MACE-MPA-0 (machine-learned potential) gives a (101̄0) slab of hexagonal TaRuCo in P6₃/mmc, no. 194 (thickness t = 14.6 Å) a γ_surf of 2.8 J/m².
LDA predicts that a (010) slab of orthorhombic YScInN₃ in Pmmn, no. 59 (thickness t = 9.4 Å) (remark: doubtful: it includes the strain energy of another functional's geometry) has a γ_surf of 1.2 J/m².
GGA-PBEsol gives a (110) slab of tetragonal LaCoPdP₂ in P4/nmm, no. 129 (thickness t = 4.1 Å) a γ_surf of 1.3 J/m².
TM predicts that the (100) surface of Rb2TlBr3 in Immm (9.5 Å film) (remark: doubtful: it includes the strain energy of another functional's geometry) has a γ_surf of 0.2 J/m².
r²SCAN predicts that a (0001) slab of trigonal YbAl₂Ge₂ in P3̄m1, no. 164 (thickness t = 20.2 Å) has a γ_surf of 0.9 J/m².
GGA-PBEsol predicts that a (010) slab of orthorhombic RhNi₃Si₂ in Pmc2₁, no. 26 (thickness t = 13.8 Å) has a γ_surf of 2.4 J/m².
r²SCAN+rVV10 predicts that a (100) slab of orthorhombic La₃GeS₂ in Immm, no. 71 (thickness t = 8.5 Å) has a γ_surf of 1.3 J/m².
HISS gives a (101̄0) slab of hexagonal Laves phase Be₂Re (thickness t = 7.5 Å) (remark: doubtful: it includes the strain energy of another functional's geometry) a γ_surf of 4.2 J/m².
GGA-PBEsol gives a (112̄0) slab of trigonal Ni₃Ga₂Al in P3̄m1, no. 164 (thickness t = 8.1 Å) a γ_surf of 1.5 J/m².
MS-B86bl predicts that a (110) slab of tetragonal HfZrTi₂N₄ in P4mm, no. 99 (thickness t = 6.6 Å) (remark: doubtful: it includes the strain energy of another functional's geometry) has a γ_surf of 1.2 J/m².
r²SCAN+rVV10 predicts that a (001) slab of monoclinic TiSiGe in P2/c, no. 13 (thickness t = 8.4 Å) (remark: doubtful: it includes the strain energy of another functional's geometry) has a γ_surf of 2.0 J/m².
rev-vdW-DF2 predicts that a (112̄0) slab of trigonal TlCdSbBr₆ in P312, no. 149 (thickness t = 7.1 Å) (remark: doubtful: it includes the strain energy of another functional's geometry) has a γ_surf of 0.2 J/m².